| Compound | System | Theory | Remark | E<sub>sol</sub> (from h-La<sub>2</sub>O<sub>3</sub>, releasing m-ZrO<sub>2</sub>) [eV per La] | Change in vacuum-level offset upon doping (face nearer the dopants minus far face) [eV] |
|---|---|---|---|---|---|
| free-standing (111) slab of monoclinic (P21/c) ZrO<sub>2</sub> with 6 cation layers | bare, doped with 2 La for Zr and 1 O vacancy per 49 Å² cell, dopants in the second cation layer | LDA on r2SCAN+rVV10 geometries | not checked against measurements | 0.089 | -0.59 |